Calculated properties

[r2SCAN] BiLa3O3 (C2/m), at 300 K: lattice thermal conductivity along the a axis within a single 100 nm grain = 1.3 W/(m K), κL along b in a single 100 nm grain = 2.4 W/(m K), lattice thermal conductivity κL of an individual 100 nm crystallite along the c axis = 1.2 W/(m K)